DFT results

tetragonal Au<sub>2</sub>InZn<sub>3</sub> (P-4m2) was studied in SOGGA, where its ΔH<sub>f</sub> equals -0.1 eV/atom.

Within LDA, orthorhombic AgInSeTe (I2<sub>1</sub>2<sub>1</sub>2<sub>1</sub>) (remark: doubtful: it includes the strain energy of another functional's geometry) is found to have a ΔH<sub>f</sub> of -0.2 eV/atom.

Within PET-OMat-S (machine-learned potential), Ti2Ta2C3 (C2/m) is found to have a ΔH<sub>f</sub> of -0.8 eV/atom.

Within PBEsol+D3(BJ), rhombohedral Hg<sub>5</sub>Se<sub>2</sub>Te<sub>3</sub> (R3m) (remark: doubtful: it includes the strain energy of another functional's geometry) is found to have a ΔH<sub>f</sub> of -0.1 eV/atom.

cubic Ca<sub>7</sub>MgSi<sub>4</sub> (P-43m) was studied in r2SCAN, where its ΔH<sub>f</sub> equals -0.5 eV/atom.

Zr3SSeTe4 (P3m1) was studied in BEEF-vdW, where its ΔH<sub>f</sub> equals -1.1 eV/atom.

tetragonal CaLaZn (I4mm) was studied in SevenNet-l3i5 (machine-learned potential), where its ΔH<sub>f</sub> equals -0.2 eV/atom.

rhombohedral In<sub>3</sub>Al<sub>2</sub>NAs<sub>4</sub> (R3m) was studied in SCAN+rVV10 (remark: doubtful: it includes the strain energy of another functional's geometry), where its ΔH<sub>f</sub> equals -0.3 eV/atom.

monoclinic Ba<sub>3</sub>ZnCdSb<sub>4</sub> (Cm) was studied in r2SCAN+D4+SOC, where its ΔH<sub>f</sub> equals -0.9 eV/atom.

monoclinic NaLiAu<sub>2</sub>F<sub>8</sub> (C2/m) was studied in SevenNet-l3i5 (machine-learned potential), where its ΔH<sub>f</sub> equals -1.7 eV/atom.

orthorhombic BiSbS<sub>2</sub>O<sub>2</sub> (Cmcm) was studied in r2SCAN, where its ΔH<sub>f</sub> equals -0.8 eV/atom.

VNbP2 (Pmc21) was studied in r2SCAN, where its ΔH<sub>f</sub> equals -0.9 eV/atom.

Within HSE06, tetragonal LiCu<sub>2</sub>AsS<sub>4</sub> (I-42m) is found to have a ΔH<sub>f</sub> of -0.5 eV/atom.

Within PBEsol, triclinic GaAlTeSSe (P1) is found to have a ΔH<sub>f</sub> of -0.6 eV/atom.

trigonal Ga<sub>4</sub>NAs<sub>2</sub>P (P3m1) was studied in HSE06, where its ΔH<sub>f</sub> equals -0.2 eV/atom.

rhombohedral Ca<sub>2</sub>Zn<sub>3</sub>SSe<sub>4</sub> (R3m) was studied in LDA, where its ΔH<sub>f</sub> equals -1.1 eV/atom.

Within LDA, Al2AsBi (I-42d) (remark: doubtful: it includes the strain energy of another functional's geometry) is found to have a ΔH<sub>f</sub> of -0.2 eV/atom.

orthorhombic AlGaO<sub>3</sub> (Cmc2<sub>1</sub>) was studied in r2SCAN+D3(BJ), where its ΔH<sub>f</sub> equals -2.6 eV/atom.

Within PBEsol, tetragonal KCaP (P4/nmm) is found to have a ΔH<sub>f</sub> of -0.6 eV/atom.

Within vdW-DF-C09, cubic SrZn<sub>3</sub>O<sub>4</sub> (Pm-3m) is found to have a ΔH<sub>f</sub> of -1.7 eV/atom.

Within rev-vdW-DF2, tetragonal Mo<sub>3</sub>IrPt<sub>2</sub> (P4/mmm) is found to have a ΔH<sub>f</sub> of -0.3 eV/atom.

rhombohedral CsRb<sub>2</sub>Na<sub>3</sub>Sb<sub>2</sub> (R-3m) was studied in PBEsol, where its ΔH<sub>f</sub> equals -0.4 eV/atom.

tetragonal TiTaAu (P4/nmm) was studied in r2SCAN, where its ΔH<sub>f</sub> equals -0.3 eV/atom.

HfZrW2Ge2 (I4mm) was studied in PET-OMAD-S (machine-learned potential), where its ΔH<sub>f</sub> equals -0.5 eV/atom.